CdZn₃Se₄ in P4̄m2 was studied in r2SCAN+SOC, where its undoped Seebeck coefficient (900 K) equals -619 μV/K.